Simulation summary

crystal  space group  functional  volume [Å³/atom]
GaPd2Ca2  C2/c  r2SCAN  21.3
Mg2SnGeP4  I-4  r2SCAN  23.5